Calculated properties

Task: estimate the DFT-PBEsol result for a neutral Ba vacancy (11-fold site) in Ba2 S4 V1 (P2₁/m, #11) (vs. pure elements, 28 atoms/cell).
Answer: formation energy 3.85 eV